Calculated properties

According to HSE06 on r²SCAN+rVV10 geometries, an antipolar Pbca Hf0.5Zr0.5O2 (100) slab in vacuum (6 cation layers) (indexing basis (a, b, c) = (10.0, 5.2, 5.1) Å, interleaved Hf and Zr planes, ε∥ = -1.5% (biaxial), both faces bare) (remark: not checked against measurements; it may have no barrier to the lower form; only metastable) has a specific surface energy (mean of both faces, relative to the equally strained crystal) of 1.9 J/m^2, an E − E_bulk(monoclinic P21/c, unstrained) of 583.9 meV per cation and an unsigned vacuum potential jump ΔV_vac between opposite faces of 0.40 eV.